Simulation summary

r²SCAN predicts that the (311) surface of Mn3Pd7 in Cmmm has a surface energy per unit area of 1.65 J/m2.
r2SCAN+rVV10 predicts that the Pt3Hf2(114) surface in I4/mmm, no. 139 has a surface energy per unit area of 2.25 J/m2.
r²SCAN gives the Nb2LaGe2(116) surface in I4/mmm, no. 139 a surface energy per unit area of 1.64 J/m2.
r²SCAN predicts that the ordered Cd0.125Zn0.875InPS(1-10) surface in P1, no. 1 has a surface energy per unit area of 0.71 J/m2.
r²SCAN predicts that the (001) surface of Sr3Cu2Ga3 in C2/m has a surface energy per unit area of 0.66 J/m2.
r²SCAN gives the Co3MnGe2(10-12) surface in P-3m1, no. 164 a surface energy per unit area of 1.83 J/m2.
r2SCAN+rVV10 predicts that the ZrY3O6(11-20) surface in R-3, no. 148 has a surface energy per unit area of 1.29 J/m2.
r2SCAN+rVV10 gives the (111) surface of Pb3GeTe4 in P4/mmm (remark: perhaps lowered by a distortion) a surface energy per unit area of 0.31 J/m2.